Calculated properties

NiClBr (space group R3m), sheet, 2 layers
functional: r2SCAN
net magnetization: 0.67 μB/atom

MnS (space group Fm-3m), (001) surface, 14.9 Å film
functional: LDA
remark: not the ground state
net magnetization: 1.90 μB/atom

NiAg, thin film exposing the (110) face, ~8 Å thick, outermost Ag replaced by Au
functional: PBEsol
net magnetization: 0.19 μB/atom

MnFeCo (space group Fmm2)
functional: PBEsol
remark: doubtful
net magnetization: 1.71 μB/atom

InVSe4 (space group P2/m)
functional: PBE
net magnetization: 0.09 μB/atom

orthorhombic Fe2CoNi (space group Cmcm, orthorhombic), (001) surface plane, film thickness 4.0 Å
functional: PBEsol
net magnetization: 2.02 μB/atom

tetragonal TiAuCu2 (space group P4/mmm, tetragonal), (110) surface plane, film thickness 8.9 Å
functional: PBE
net magnetization: 0.08 μB/atom

tetragonal Ni4MgMnSn2 (space group P4/mmm, tetragonal)
functional: PBE
net magnetization: 0.49 μB/atom

tetragonal CoPdNi (space group I4mm, tetragonal), (110) surface plane, film thickness 3.7 Å
functional: PBE
net magnetization: 1.03 μB/atom

monoclinic PdNi4 (space group C2/m, monoclinic)
functional: LDA
net magnetization: 0.57 μB/atom

rhombohedral MnZnTe2 (space group R3m, rhombohedral)
functional: PBEsol
remark: not the ground state
net magnetization: 1.24 μB/atom

trigonal NdMn6Si3Ge3 (space group P3m1, trigonal)
functional: PBE
net magnetization: 1.07 μB/atom

orthorhombic TiTaCoAl3 (space group Amm2, orthorhombic), (010) surface plane, film thickness 5.6 Å
functional: PBEsol
net magnetization: 0.07 μB/atom

cubic Cs2NaFeF6 (space group Fm-3m, cubic), (110) surface plane, film thickness 9.2 Å
functional: LDA+U
net magnetization: 0.50 μB/atom

MnFePBr (space group Pmm2), sheet, 4 layers
functional: rVV10
net magnetization: 0.98 μB/atom

L12 MnPt3 (space group Pm-3m), (111) surface, 4.5 Å film
functional: PBE
remark: doubtful
net magnetization: 1.20 μB/atom

trigonal FeMo2 (space group P-3m1, trigonal), (11-20) surface plane, film thickness 4.3 Å
functional: PW91
net magnetization: 0.77 μB/atom

molysite (FeCl3), 2D slab, 1L nanosheet
functional: optB88-vdW
remark: not the ground state
net magnetization: 1.25 μB/atom

orthorhombic Cu3RhCo2Al6 (space group Cmmm, orthorhombic)
functional: WC
remark: doubtful
net magnetization: 0.00 μB/atom

MnWO4 (space group P2/c), (001) surface, 5.0 Å film
functional: PW91
net magnetization: 0.83 μB/atom

hexagonal CoZn (space group P-6m2, hexagonal)
functional: LDA
net magnetization: 0.67 μB/atom

MnFeNi2 (space group I-4m2), (100) surface, 3.6 Å film
functional: LDA
net magnetization: 2.16 μB/atom

cubic Ba2RuSnO6 (space group Fm-3m, cubic)
functional: HSE06
net magnetization: 0.21 μB/atom

RhCo2 (space group P-3m1), (10-10) surface, 8.9 Å film
functional: PBEsol
net magnetization: 1.26 μB/atom